| compound | symmetry | functional | E_form [eV per atom] |
|---|---|---|---|
| BeCd₃Te₄ | P-43m | HSE06 | -0.53 |
| Hf₂O₆Ti | P4₂/mnm | r2SCANh | -3.63 |